First-principles data

a-Al2O3 with a surface OH coverage of 7.2 per nm², reaction O-[C3H9Si]* + MoOF4 → O-MoOF3* + [C3H9Si]F at a full inhibitor layer of (dimethylamino)trimethylsilane (bound by SiMe3(NMe2) + H* → SiC3H9* + C2H7N; 2.7 per nm²), supercell area of 1.11 nm²
functional: HSE06-D3(BJ)//r2SCAN+rVV10
remark: not checked against measurements; an unconfirmed saddle; one patch of a glass that a learned potential made; the slab has a lower form
ETS − E(separated reactants): 0.35 eV
transition-state energy relative to the adsorbed state: 1.07 eV

W(110) (clean surface), reaction HfI4 → HfI3* + I* at a full inhibitor layer of acetic acid (bound by AcOH → C2H3O2* + ½ H2; 7.4 per nm²), supercell area of 1.48 nm²
functional: r2SCAN+rVV10
remark: not checked against measurements; from a constrained structure, not a true saddle
ETS − E(separated reactants): 3.55 eV
transition-state energy relative to the adsorbed state: 4.06 eV
increase in TS energy caused by the inhibitor, relative to the uninhibited surface, each at its best site: 8.74 eV

Ru(0001) (clean surface), reaction Hf(MeCp)2Me(OMe) → C14H19HfO* + H* (by C-H scission; Hf(MeCp)2Me(OMe) = methoxo(methyl)bis(methylcyclopentadienyl)hafnium) at a full inhibitor layer of (dimethylamino)trimethylsilane (bound by SiMe3(NMe2) → SiC5H14N* + ½ H2; 1.9 per nm²), less one molecule per cell,, supercell area of 1.57 nm²
functional: optB88-vdW//r2SCAN+rVV10
remark: not checked against measurements; an unconfirmed saddle; other bonds change too; the inhibitors move aside, over an unknown barrier
ETS − E(separated reactants): -1.18 eV
increase in TS energy caused by the inhibitor, relative to the uninhibited surface, each at its best site: 0.39 eV

a-Si3N4 with an areal density of 4.3 per nm² for NH2 and 4.3 per nm² for NH, reaction N-H* + Hf(MeCp)2Me2 → N-Hf(MeCp)2Me* + CH4 (Hf(MeCp)2Me2 = dimethylbis(methylcyclopentadienyl)hafnium) at a full inhibitor layer of acetylacetone (enol) (bound by Hacac + NH2* → C5H7O2* + NH3; 3.4 per nm²), less one molecule per cell,, supercell area of 1.16 nm²
functional: optB88-vdW//r2SCAN+rVV10
remark: not checked against measurements; its edge-sharing tetrahedra may be unusually reactive; one patch of a glass that a learned potential made; the slab has a lower form
ETS − E(separated reactants): 1.30 eV
transition-state energy relative to the adsorbed state: 2.47 eV
increase in TS energy caused by the inhibitor, relative to the uninhibited surface, each at its best site: 1.30 eV
ΔEr for non-interacting reactants going to non-interacting products: -0.53 eV

a-HfO2 with a surface OH coverage of 6.7 per nm², reaction O-H* + Hf(OtBu)4 → O-Hf(OtBu)3* + tBuOH (Hf(OtBu)4 = tetrakis(tert-butoxo)hafnium) at a full inhibitor layer of butylphosphonic acid (bound by BuPO3H2 + OH* → PC4H10O3* + H2O; 3.3 per nm²), supercell area of 1.19 nm²
functional: ωB97M-V//r2SCAN+rVV10
remark: not checked against measurements; from a constrained structure, not a true saddle; one patch of a glass that a learned potential made; other bonds change too
ETS − E(separated reactants): 5.49 eV
increase in TS energy caused by the inhibitor, relative to the uninhibited surface, each at its best site: 7.62 eV

bare Mo(110), reaction InMe3 → InMe2* + Me* (InMe3 = trimethylindium) at a full inhibitor layer of (dimethylamino)trimethylsilane (bound by SiMe3(NMe2) → SiC5H14N* + ½ H2; 2.0 per nm²), 1.54 nm² cell
functional: r2SCAN+rVV10
remark: not checked against measurements; the inhibitors move aside, over an unknown barrier; the top may be a constrained point on the way into the layer
ETS − E(separated reactants): 0.12 eV

a-SiO2 with a surface OH coverage of 4.1 per nm², reaction O-H* + MoO2Br2 → O-MoO2Br* + HBr at a full inhibitor layer of bis(dimethylamino)dimethylsilane (bound by SiMe2(NMe2)2 + H* → SiC4H12N* + C2H7N; 2.1 per nm²), supercell area of 1.45 nm²
functional: r2SCAN+rVV10
remark: not checked against measurements; an unconfirmed saddle; one patch of a glass that a learned potential made; the slab has a lower form
ETS − E(separated reactants): -0.06 eV
transition-state energy relative to the adsorbed state: 0.79 eV
increase in TS energy caused by the inhibitor, relative to the uninhibited surface, each at its best site: -0.02 eV

hydroxylated wurtzite ZnO(0001), OH_br density = 5.6 nm⁻² (br = bridging), reaction O-H* + Sn(OMe)4 → O-Sn(OMe)3* + MeOH (first ligand exchange), surface supercell of 1.08 nm²
functional: r2SCAN+rVV10
remark: this method missed its lab check on barriers; the polar slab has an unscreened field
saddle-point energy relative to the separated reactants: -2.65 eV
activation energy of the reverse reaction starting from the adsorbed products: 0.06 eV

bare (100) face of TiN, reaction SiH2I2 → SiH2I* + I* at a full inhibitor layer of aniline (bound by aniline → C6H6N* + ½ H2; 4.5 per nm²), supercell area of 1.78 nm²
functional: r2SCAN+rVV10
remark: not checked against measurements; the top may be a constrained point on the way into the layer
ETS − E(separated reactants): 0.81 eV

a-Ta2O5 with a surface OH coverage of 4.7 per nm², reaction O-H* + MoCl5 → O-MoCl4* + HCl at a full inhibitor layer of (dimethylamino)trimethylsilane (bound by SiMe3(NMe2) + H* → SiC3H9* + C2H7N; 3.9 per nm²), less one molecule per cell,, supercell area of 1.27 nm²
functional: rev-vdW-DF2//r2SCAN+rVV10
remark: not checked against measurements; from a constrained structure, not a true saddle; one patch of a glass that a learned potential made; the slab has a lower form; the true top may be higher
ETS − E(separated reactants): 0.90 eV
transition-state energy relative to the adsorbed state: 1.35 eV
increase in TS energy caused by the inhibitor, relative to the uninhibited surface, each at its best site: 2.84 eV

bare Cu(111), reaction Ru(dmbd)(CO)3 → Ru(dmbd)(CO)2* + CO* (Ru(dmbd)(CO)3 = tricarbonyl(2,3-dimethylbutadiene)ruthenium) at a full inhibitor layer of pyridine (bound by pyridine → C5H4N* + ½ H2; 4.7 per nm²), less one molecule per cell,, 1.48 nm² cell
functional: rev-vdW-DF2//r2SCAN+rVV10
remark: not checked against measurements; an unconfirmed saddle
ETS − E(separated reactants): 1.36 eV
transition-state energy relative to the adsorbed state: 2.13 eV

amorphous hydrogenated silicon carbide (a-SiC:H) containing 42 at.% hydrogen (Si40C44H60 model), reaction Si-H + HF → Si-F + H2 of one molecule with one Si-H bond, one typical site, r(Si–H) = 1.51 Å, CN of attacked Si = 1 H + 3 C, CN of leaving H = 1 Si
functional: r2SCAN+rVV10
remark: barely checked against measurements; the glass is a bond-switching model; probably about 0.2 eV too low, to judge by coupled cluster on molecules
relative TS energy ΔETS (w.r.t. the gas-phase reactant and guest-free glass): 1.22 eV
activation energy relative to the molecule's lowest-energy state next to the bond: 1.59 eV

Cu2O(100) with 5.6 bridging OH per nm² (a model of copper's native oxide), reaction O-H* + MoCl5 → O-MoCl4* + HCl at a full inhibitor layer of butylphosphonic acid (bound by BuPO3H2 + OH* → PC4H10O3* + H2O; 5.6 per nm²), less one molecule per cell,, 1.43 nm² cell
functional: r2SCAN+rVV10
remark: not checked against measurements; a higher saddle may lie on the way; a surface atom is drawn up, over an unknown barrier; an unconfirmed saddle; the reference layer relaxed to a lower form
ETS − E(separated reactants): -0.06 eV
increase in TS energy caused by the inhibitor, relative to the uninhibited surface, each at its best site: 2.18 eV

amorphous MoO3, OH coverage 4.1 nm⁻² (native MoOx model), reaction O-H* + Hf(MeCp)2Me(OMe) → O-Hf(MeCp)2Me* + MeOH (Hf(MeCp)2Me(OMe) = methoxo(methyl)bis(methylcyclopentadienyl)hafnium), supercell area of 1.46 nm²
functional: HSE06-D3(BJ)//r2SCAN+rVV10
remark: r2SCAN+rVV10 missed its lab check on barriers; from a constrained structure, not a true saddle; one patch of a glass that a learned potential made
ETS − E(separated reactants): -0.83 eV

AlN(0001), with NH2 on three in four of the top Al atoms and NH3 on the rest, reaction N-H* + Ru(PhEt)(Et-chd) → N-Ru(PhEt)(Et-chd·H)* (Ru(PhEt)(Et-chd) = (1-ethyl-1,4-cyclohexadiene)(ethylbenzene)ruthenium), 1.00 nm² cell
functional: HSE06-D3(BJ)//r2SCAN+rVV10
remark: r2SCAN+rVV10 missed its lab check on barriers; a lower path may exist; the polar slab has an unscreened field
ETS − E(separated reactants): 1.86 eV